{"formula": "bixbyite indium(III) oxide", "sg": "No. 206", "case": "Te_O center, charge +1, spin 1/2, about C1 symmetry, nucleus: In with 6 O at 2.13 to 2.22 Å, 5.51 Å from the atom with the most spin", "xc": "HSE06", "remark": "this charge is never the stable one; the isotropic part lacks core polarization", "principal ¹¹⁵In hyperfine value (smallest in size) [MHz]": 47.0, "principal ¹¹⁵In hyperfine value (middle in size) [MHz]": 47.2, "principal ¹¹⁵In hyperfine value (largest in size) [MHz]": 51.9}